Calculated properties

The reaction Ga(CH3)2* → GaCH3* + CH3* (decomposition of an adsorbed fragment; the group's CH3 moves to a surface Ga atom that is bonded to its site, and its Ga atom bonds to a surface Ga atom that is bonded to its site) at two bonded surface atoms (Ga-CH3 and P-Ga(CH3)2) on otherwise clean GaP(110) surface (A_cell = 1.25 nm²) was studied in transition-state theory on HSE06-D3(BJ)//r2SCAN+rVV10 (remark: r2SCAN+rVV10 missed its lab check on barriers), where its common logarithm of the barrier-crossing rate coefficient in s⁻¹ at 400 °C equals 7.9, its common logarithm of the barrier-crossing rate coefficient in s⁻¹ at 550 °C equals 8.7 and its common logarithm of the barrier-crossing rate coefficient in s⁻¹ at 700 °C equals 9.3. The reaction O-Zr(C5H5)(NMe2)2* + NH3 → O-Zr(NH2)(NMe2)2* + CpH (co-reactant's ligand exchange; following O-H* + ZrCp(NMe2)3 → O-Zr(C5H5)(NMe2)2* + HNMe2; the grafted Zr is bonded to one O of the surface) on hydroxylated α-cristobalite SiO2(101) (single silanols, 4.9 OH/nm²) (A_cell = 1.63 nm²) was studied in transition-state theory on rev-vdW-DF2//r2SCAN+rVV10 (remark: r2SCAN+rVV10 missed its lab check on barriers; a barrierless path may exist; a higher saddle may lie on the way; the products lie above the transition state), where its decadic logarithm of the unimolecular rate constant (s⁻¹) for reaction of the adsorbed complex at 300 °C equals 1.2 and its decadic logarithm of the unimolecular rate constant (s⁻¹) for reaction of the adsorbed complex at 400 °C equals 3.0. Within transition-state theory on rev-vdW-DF2//r2SCAN+rVV10, the reaction SiCl4 → SiCl3* + Cl* (dissociative adsorption) on bare Cu(111) (0.88 nm² cell) (remark: r2SCAN+rVV10 missed its lab check on barriers) is found to have a log k (base 10, s⁻¹) referenced to the adsorbed state, T = 300 °C of 5.9 and a log k (base 10, s⁻¹) referenced to the adsorbed state, T = 400 °C of 7.0. The reaction OH* + H* → H2O(g) (recombinative desorption) at two neighbouring top atoms (Al-OH and Al-H) on AlN(0001) surface with spectator H adatoms away from the reaction site (0.75 ML H coverage, 1.00 nm² surface cell) was studied in transition-state theory on ωB97M-V//r2SCAN+rVV10 (remark: r2SCAN+rVV10 missed its lab check on barriers; a higher saddle may lie on the way; the products lie above the transition state), where its base-10 logarithm of the barrier-crossing rate constant in s⁻¹ at 1100 °C equals 3.7, its base-10 logarithm of the barrier-crossing rate constant in s⁻¹ at 1350 °C equals 5.1 and its base-10 logarithm of the barrier-crossing rate constant in s⁻¹ at 1600 °C equals 6.1. The etch step (*Ge)SiCl3 + HF(g) + H2O(g) → *GeH + H2O(g) + SiCl3F(g) (HF breaking the last Si-Ge back bond, with H2O as the proton's relay) on Ge(111), with one H on each top Ge atom (1.25 nm² cell) was studied in transition-state theory on r2SCAN+rVV10 (remark: this method missed its lab check on barriers), where its decadic logarithm of the barrier-crossing rate constant in s⁻¹ from the adsorbed state at 25 °C equals -15.4, its decadic logarithm of the barrier-crossing rate constant in s⁻¹ from the adsorbed state at 250 °C equals -4.5 and its decadic logarithm of the barrier-crossing rate constant in s⁻¹ from the adsorbed state at 600 °C equals 1.2. The etch step (*Si)SiCl3 + Cl(g) → *Si• + SiCl4(g) (Cl• breaking the last Si-Si back bond; once the site has reacted with 2 Cl2) on Si0.5Ge0.5(100)-2×1 capped with one Cl per dimer atom (Si site, starting bond distances to Cl/Cl/Cl/Si = 2.05/2.06/2.06/2.46 Å, 1.22 nm² cell) was studied in transition-state theory on rev-vdW-DF2//r2SCAN+rVV10 (remark: r2SCAN+rVV10 missed its lab check on barriers; includes the strain of a crowded layer; one random arrangement of the alloy; semilocal DFT tends to lower or remove radicals' barriers), where its common logarithm of the elementary-step rate constant in s⁻¹ at 25 °C, referenced to the adsorbed state equals 7.2, its common logarithm of the elementary-step rate constant in s⁻¹ at 250 °C, referenced to the adsorbed state equals 9.4 and its common logarithm of the elementary-step rate constant in s⁻¹ at 600 °C, referenced to the adsorbed state equals 10.6. Within transition-state theory on rev-vdW-DF2//r2SCAN+rVV10, the reaction N-TiF3* + NH3 → N-TiF2(NH2)* + HF (co-reactant's ligand exchange; following N-H* + TiF4 → N-TiF3* + HF; the grafted Ti is bonded to one N of the surface) on TiN(111) where the next N layer is entirely NH (in-plane supercell area 0.93 nm²) (remark: r2SCAN+rVV10 missed its lab check on barriers; the products lie above the transition state) is found to have a log k (base 10, s⁻¹) referenced to the adsorbed state, T = 300 °C of 3.5 and a log k (base 10, s⁻¹) referenced to the adsorbed state, T = 400 °C of 4.9. The reaction W(CO)5* → W(CO)4* + CO* (further dissociation; following W(CO)6 → W(CO)5* + CO*; the grafted W is bonded to four Pt of the surface) on adsorbate-free Pt(111) (in-plane supercell area 1.07 nm²) was studied in transition-state theory on r2SCAN+rVV10 (remark: not checked against measurements; its electronic state is in doubt), where its base-10 logarithm of the barrier-crossing rate constant in s⁻¹ at 100 °C equals 10.1, its base-10 logarithm of the barrier-crossing rate constant in s⁻¹ at 200 °C equals 10.7, its base-10 logarithm of the barrier-crossing rate constant in s⁻¹ at 300 °C equals 11.1 and its base-10 logarithm of the barrier-crossing rate constant in s⁻¹ at 400 °C equals 11.3. Within transition-state theory on HSE06-D3(BJ)//r2SCAN+rVV10, the reaction H* + H* → H2(g) (recombinative desorption) at two bonded surface atoms (Ga-H and N-H) on otherwise clean GaN(10-10), with one Sc atom in the nearest like top site that isn't bonded to the site (1.32 nm² cell) (remark: r2SCAN+rVV10 missed its lab check on barriers) is found to have a base-10 logarithm of the barrier-crossing rate constant in s⁻¹ at 700 °C of 1.3, a base-10 logarithm of the barrier-crossing rate constant in s⁻¹ at 900 °C of 3.4 and a base-10 logarithm of the barrier-crossing rate constant in s⁻¹ at 1100 °C of 4.9. The reaction PH2* + H* → PH* + H2(g) (elimination from an adsorbed fragment; the group's H leaves with the other site's H) at two bonded surface atoms (Ga-PH2 and Sb-H) on otherwise clean GaSb(110) surface (in-plane supercell area 1.58 nm²) was studied in transition-state theory on rev-vdW-DF2//r2SCAN+rVV10 (remark: not checked against measurements; a higher saddle may lie on the way), where its base-10 logarithm of the barrier-crossing rate constant in s⁻¹ at 400 °C equals 5.6, its base-10 logarithm of the barrier-crossing rate constant in s⁻¹ at 550 °C equals 7.1 and its base-10 logarithm of the barrier-crossing rate constant in s⁻¹ at 700 °C equals 8.2. The reaction Me* → CH2* + H* (ligand's decomposition on a metal; following CH4 → Me* + H) on adsorbate-free Rh(111) (in-plane supercell area 0.99 nm²) was studied in transition-state theory on rev-vdW-DF2//r2SCAN+rVV10 (remark: its electronic state is in doubt; r2SCAN+rVV10's magnetism here may be an artefact), where its log10[k(100 °C)/s⁻¹], starting from the first state of the path equals 8.7, its log10[k(200 °C)/s⁻¹], starting from the first state of the path equals 9.6, its log10[k(300 °C)/s⁻¹], starting from the first state of the path equals 10.2 and its log10[k(400 °C)/s⁻¹], starting from the first state of the path equals 10.6. The reaction O-H* + (O)2TaCl3* → (O)3TaCl2* + HCl (later ligand exchange; following O-H* + TaCl5 → O-TaCl4* + HCl and then O-H* + O-TaCl4* → (O)2TaCl3* + HCl; the grafted Ta is bonded to two O and one OH of the surface) on (0001) surface of α-Al2O3, hydroxylated with 15.3 bridging OH per nm² (A_cell = 1.37 nm²) was studied in transition-state theory on HSE06-D3(BJ)//r2SCAN+rVV10 (remark: r2SCAN+rVV10 missed its lab check on barriers; the products lie above the transition state), where its common logarithm of the barrier-crossing rate coefficient in s⁻¹ at 100 °C equals 1.8, its common logarithm of the barrier-crossing rate coefficient in s⁻¹ at 200 °C equals 4.2, its common logarithm of the barrier-crossing rate coefficient in s⁻¹ at 300 °C equals 5.8 and its common logarithm of the barrier-crossing rate coefficient in s⁻¹ at 400 °C equals 6.9. Within transition-state theory on r2SCAN+rVV10, the reaction O-H* + SnCl4 → O-SnCl3* + HCl (first ligand exchange) on hydroxylated bixbyite In2O3(111), OH_br density = 3.4 nm⁻² (br = bridging) (in-plane supercell area 1.78 nm²) (remark: this method missed its lab check on barriers; a lower path may exist; the products lie above the transition state) is found to have a log k (base 10, s⁻¹) referenced to the adsorbed state, T = 100 °C of -4.5, a log k (base 10, s⁻¹) referenced to the adsorbed state, T = 200 °C of -0.7, a log k (base 10, s⁻¹) referenced to the adsorbed state, T = 300 °C of 1.8 and a log k (base 10, s⁻¹) referenced to the adsorbed state, T = 400 °C of 3.5. The etch step *Ga + *NH2 + HF(g) + H2O(g) → *Ga-F + H2O(g) + NH3(g) (HF turning NH2 into NH3, with H2O as the proton's relay) on GaN(0001) surface with 3/4 ML NH2 and 1/4 ML NH3 atop the surface Ga atoms (1.05 nm² slab cell) was studied in transition-state theory on HSE06-D3(BJ)//r2SCAN+rVV10 (remark: not checked against measurements; the polar slab has an unscreened field), where its log10 of the rate constant (s⁻¹) from an intermediate at 25 °C equals -11.7, its log10 of the rate constant (s⁻¹) from an intermediate at 250 °C equals -0.9 and its log10 of the rate constant (s⁻¹) from an intermediate at 600 °C equals 4.9. Within transition-state theory on ωB97M-V//r2SCAN+rVV10, the reaction O-H* + Ti(NMe2)4 → O-Ti(NMe2)3* + HNMe2 (first ligand exchange) on hydroxylated m-ZrO2(-111) (2.3 terminal OH, 2.3 bridging OH and 2.3 H2O per nm²) (in-plane supercell area 1.33 nm²) (remark: r2SCAN+rVV10 missed its lab check on barriers; a barrierless path may exist; a lower path may exist) is found to have a log k (base 10, s⁻¹) referenced to the adsorbed state, T = 100 °C of 10.5, a log k (base 10, s⁻¹) referenced to the adsorbed state, T = 200 °C of 11.0, a log k (base 10, s⁻¹) referenced to the adsorbed state, T = 300 °C of 11.2 and a log k (base 10, s⁻¹) referenced to the adsorbed state, T = 400 °C of 11.4. Within transition-state theory on RPBE//r2SCAN+rVV10, the reaction InMe3 → InMe2* + Me* (dissociative adsorption) on bare Cu2O(111) (A_cell = 1.24 nm²) (remark: r2SCAN+rVV10 missed its lab check on barriers; a lower path may exist; a more strongly bound state lies off this path; the gas binds more strongly elsewhere, from where a barrier would be higher; the reference surface relaxed to a lower form; the surface rearranged as it relaxed) is found to have a decadic logarithm of the unimolecular rate constant (s⁻¹) for reaction of the adsorbed complex at 100 °C of 10.3, a decadic logarithm of the unimolecular rate constant (s⁻¹) for reaction of the adsorbed complex at 200 °C of 10.8, a decadic logarithm of the unimolecular rate constant (s⁻¹) for reaction of the adsorbed complex at 300 °C of 11.1 and a decadic logarithm of the unimolecular rate constant (s⁻¹) for reaction of the adsorbed complex at 400 °C of 11.3. Within transition-state theory on HSE06-D3(BJ)//r2SCAN+rVV10 with a CCSD(T) cluster correction, the etch step (*N)2Si(OH)2 + H2O(g) + H2O(g) → (*N)Si(OH)3 + *NH + H2O(g) (H2O breaking the Si-N back bond, with a second H2O as the proton's relay; once the site has reacted with 1 H2O) on β-Si3N4(10-10) slab capped with 4.5 NH2/nm² and 4.5 NH/nm² (A_cell = 1.32 nm²) (remark: r2SCAN+rVV10 missed its lab check on barriers) is found to have a decadic logarithm of the barrier-crossing rate constant in s⁻¹ from the adsorbed state at 25 °C of -35.2, a decadic logarithm of the barrier-crossing rate constant in s⁻¹ from the adsorbed state at 250 °C of -15.4 and a decadic logarithm of the barrier-crossing rate constant in s⁻¹ from the adsorbed state at 600 °C of -4.9. The reaction F* + H* → HF(g) (recombinative desorption) at facing atoms of two dimer rows (Si-F and Si-H) on otherwise saturated H/Si(001)-(2×1) surface (A_cell = 2.36 nm²) was studied in transition-state theory on HSE06-D3(BJ)//r2SCAN+rVV10 with a ωB97M-V cluster correction (remark: r2SCAN+rVV10 missed its lab check on barriers), where its common logarithm of the barrier-crossing rate coefficient in s⁻¹ at 400 °C equals -12.8, its common logarithm of the barrier-crossing rate coefficient in s⁻¹ at 600 °C equals -6.8, its common logarithm of the barrier-crossing rate coefficient in s⁻¹ at 800 °C equals -3.0 and its common logarithm of the barrier-crossing rate coefficient in s⁻¹ at 1000 °C equals -0.4. The reaction C(CH3)3* → H* + CH2C(CH3)2(g) (β-hydride elimination; the group's β H atom goes to the As atom that bore the alkyl) at two atoms of one trimer (As-C(CH3)3 and bare As) on otherwise clean GaAs(111)B-2×2 (in-plane supercell area 1.66 nm²) was studied in transition-state theory on RPBE//r2SCAN+rVV10 (remark: not checked against measurements; other bonds change too; this method's largest rise lies between other states), where its log10[k(400 °C)/s⁻¹], starting from the first state of the path equals 9.2, its log10[k(550 °C)/s⁻¹], starting from the first state of the path equals 10.3 and its log10[k(700 °C)/s⁻¹], starting from the first state of the path equals 11.0. Within transition-state theory on r2SCAN+rVV10, the etch step *SnF2 + HCl(g) → *SnF2-Cl + H (on 1 O) (HCl splitting its H-Cl bond) on fluorinated rutile SnO2(110) with 4.7 terminal and 4.7 bridging F per nm² (before the step the site Sn has bonds of 2.02, 2.02, 2.03 and 2.03 (to O) and 2.08 and 2.08 Å (to F), 1.29 nm² slab cell) (remark: not checked against measurements; may be too low, as electrons may enter the slab's coarsely sampled conduction band; sensitive to the slab's thickness) is found to have a decadic logarithm of the barrier-crossing rate constant in s⁻¹ from the adsorbed state at 25 °C of -11.2, a decadic logarithm of the barrier-crossing rate constant in s⁻¹ from the adsorbed state at 250 °C of -2.0 and a decadic logarithm of the barrier-crossing rate constant in s⁻¹ from the adsorbed state at 600 °C of 2.9. Within transition-state theory on RPBE//r2SCAN+rVV10, the reaction O-H* + AlMe3 → O-AlMe2* + CH4 (first ligand exchange) on hydroxylated hexagonal La2O3(0001) surface with 10.0 OH/nm² (in-plane supercell area 1.20 nm²) (remark: r2SCAN+rVV10 missed its lab check on barriers) is found to have a log k (base 10, s⁻¹) referenced to the adsorbed state, T = 100 °C of 1.8, a log k (base 10, s⁻¹) referenced to the adsorbed state, T = 200 °C of 4.1, a log k (base 10, s⁻¹) referenced to the adsorbed state, T = 300 °C of 5.5 and a log k (base 10, s⁻¹) referenced to the adsorbed state, T = 400 °C of 6.5. Within transition-state theory on ωB97M-V//r2SCAN+rVV10, the reaction C2H5* + H* → C2H6(g) (recombinative desorption) at two bonded surface atoms (In-C2H5 and As-H) on otherwise clean InAs(110) surface (in-plane supercell area 1.57 nm²) (remark: r2SCAN+rVV10 missed its lab check on barriers) is found to have a base-10 logarithm of the barrier-crossing rate constant in s⁻¹ at 400 °C of 0.3, a base-10 logarithm of the barrier-crossing rate constant in s⁻¹ at 550 °C of 2.6 and a base-10 logarithm of the barrier-crossing rate constant in s⁻¹ at 700 °C of 4.2. Within transition-state theory on RPBE//r2SCAN+rVV10, the etch step *NbO + *F → NbOF(g) (the Nb is an adatom, and takes F from the terrace) on Nb(110) with 0.8 F per nm² on its terrace (1.23 nm² cell) (remark: not checked against measurements; a higher saddle may lie on the way; its electronic state is in doubt; the products lie above the transition state) is found to have a log10 of the first-order rate constant k (s⁻¹) for crossing the barrier at 25 °C of 7.7, a log10 of the first-order rate constant k (s⁻¹) for crossing the barrier at 250 °C of 9.9 and a log10 of the first-order rate constant k (s⁻¹) for crossing the barrier at 600 °C of 11.1. The ligand transfer Cl* + H(Me2amd) → Me2amd* + HCl (Me2amd = N,N'-dimethylacetamidinate), which hands Me2amd to the added Co atom (originally bonded to 4 Cl) on CoCl2 (10-14) with one CoCl2 unit added (1.49 nm² slab cell) was studied in transition-state theory on RPBE//r2SCAN+rVV10 (remark: r2SCAN+rVV10 missed its lab check on barriers), where its common logarithm of the elementary-step rate constant in s⁻¹ at 150 °C, referenced to the adsorbed state equals -2.1, its common logarithm of the elementary-step rate constant in s⁻¹ at 250 °C, referenced to the adsorbed state equals 1.0 and its common logarithm of the elementary-step rate constant in s⁻¹ at 350 °C, referenced to the adsorbed state equals 3.2.